First-principles data

rev-vdW-DF2//r2SCAN+rVV10 run on amorphous SiO2 with 4.1 OH/nm², reaction [CH3O3S]* + MoCl5 → Cl* + [CH3O3S]MoCl4 at a full inhibitor layer of methanesulfonic acid (bound by MeSO3H + OH* → CH3SO3* + H2O; 3.4 per nm²), lateral cell area: 1.45 nm² (remark: not checked against measurements; a structure isn't fully relaxed; from a constrained structure, not a true saddle; one patch of a glass that a learned potential made; the slab has a lower form) finished: E_TS − E(separated reactants) = 0.52 eV, activation barrier from the adsorbed state = 1.13 eV